DFT-HSE06 predicts that TaW$_{3}$Ni$_{2}$ (space group No. 42) has a computed bandgap of 0.00 eV. DSH gives ordered Hg$_{0.25}$Zn$_{0.75}$S$_{0.25}$Se$_{0.75}$ (space group No. 156) a computed bandgap of 1.56 eV. DFT-PBEsol gives ZrRu$_{6}$P$_{4}$ (space group No. 187) a computed bandgap of 0.00 eV. DFT-HSE06 predicts that SnSiO4 (space group Cmmm) (-4.5% biaxial strain in the (001) plane) has a computed bandgap of 4.95 eV.